1. triclinic AuSnF$_{3}$ (#2): r²SCAN+rVV10 mass per unit volume 8.32 g cm⁻³, energy relative to the most stable decomposition products 74 meV atom⁻¹, cohesion energy 4.03 eV atom⁻¹, electronic density of states at the Fermi level N(E$_{F}$) 0.09 per eV per atom
2. trigonal ScAg$_{2}$Sn (#156): r2SCAN meta-GGA mass per unit volume 7.78 g cm⁻³, energy relative to the most stable decomposition products 80 meV atom⁻¹, cohesion energy 3.55 eV atom⁻¹, electronic density of states at the Fermi level N(E$_{F}$) 0.36 per eV per atom
3. monoclinic ZrSi$_{2}$N$_{4}$ (#9): r2SCAN meta-GGA mass per unit volume 3.92 g cm⁻³, energy relative to the most stable decomposition products 131 meV atom⁻¹, cohesion energy 6.21 eV atom⁻¹
4. hexagonal Mn$_{3}$C$_{2}$N (#187): r2SCAN meta-GGA net spin moment 0.0 μ_B/atom
5. C5MnTi4 (I4/m): r2SCAN meta-GGA maximum local moment m$_{max}$ 2.54 Bohr magnetons, magnetization 0.00 T, unsigned degree of spin polarisation at E$_{F}$ 0.00 %, min(E$_{non}$-FM) − E$_{FM}$ -26 meV per magnetic atom
6. CoNi (P-6m2): DFT (PBEsol) volume 10 Å³/atom
7. hexagonal MgVMo$_{3}$N$_{6}$ (11$\bar{2}$0) surface (#182): DFT (PBEsol) surface energy per unit area 2.4 J m⁻²
8. trigonal Ba$_{2}$Sc$_{2}$Se$_{5}$ (#164): r2SCAN meta-GGA net spin moment 0.0 μ_B/atom
9. monoclinic Zr$_{3}$Cu$_{5}$ (#4): r2SCAN meta-GGA (remark: the magnetic order is undecided) maximum local moment m$_{max}$ 0.11 Bohr magnetons, unsigned degree of spin polarisation at E$_{F}$ 1 %
10. TiCoNi2Sb4 (P-3m1): PET-OMat, harmonic, on a structure that the potential relaxed and DFT didn't MLIP-predicted lowest ω$_{opt}$(Γ) (< 0 if imaginary) 81 1/cm, ω$_{max}$(Γ) (MLIP, no LO-TO splitting) 254 1/cm, lowest phonon frequency at cell-doubling wavevectors from a machine-learning potential (negative if imaginary) 45 1/cm, MLIP minimum phonon frequency ω$_{min}$ (negative if imaginary, otherwise 0) 0 1/cm, maximum phonon frequency (machine-learning potential) 256 1/cm, mean phonon frequency ⟨ω⟩ (MLIP) 155 1/cm
11. hexagonal BaOsO$_{3}$ (#194): r2SCAN meta-GGA incompressibility 141 GPa
12. orthorhombic Cs$_{2}$SrTe$_{2}$ (#72): HSE06 hybrid DFT computed VBM–CBM gap 2.8 eV
13. Tm7Te (Cmcm): r2SCAN meta-GGA volume 29 Å³/atom
14. monoclinic ordered Sr$_{0.6}$Ca$_{0.4}$O (#12): r2SCAN meta-GGA enthalpy of formation -3.0 eV atom⁻¹
15. orthorhombic YAl$_{4}$N$_{5}$ (#36): r2SCAN meta-GGA volume 12 Å³/atom
16. tetragonal Ga$_{5}$C (#119): r2SCAN meta-GGA volume 16 Å³/atom